Calculations on PdAl7 (Cmcm) with r2SCAN yield an electric field gradient V_zz at Pd of 1.35 ×10²¹ V/m², an electric field gradient asymmetry η at the palladium nucleus of 0.82, an absolute value of eQV_zz/h at the palladium nucleus of 21.6 MHz and a position of the highest-frequency peak in the palladium NQR spectrum of 5.88 MHz.

With r2SCAN, we obtain for Sc2Co3Cu (R-3m) a rigidity modulus of 53.3 GPa, a Young's modulus of 141 GPa, a Poisson ratio of 0.32, a ρ of 6.51 g/cm^3, a hydrostatic bulk modulus of 128 GPa and a universal anisotropy index A^U of 0.89.

Calculations on Mg6IrAu5 (Cmmm) with r2SCAN yield an imaginary part of the interband dielectric function at 0.5 eV of 94, an imaginary part of the interband dielectric function at 0.75 eV of 54, an imaginary part of the interband dielectric function at 1 eV of 36, an imaginary part of the interband dielectric function at 1.25 eV of 28, an imaginary part of the interband dielectric function at 1.5 eV of 29 and an imaginary part of the interband dielectric function at 2 eV of 15.

With r2SCAN+rVV10, we obtain for C28H24N2S2 (P-1) a bulk modulus K of 12 GPa.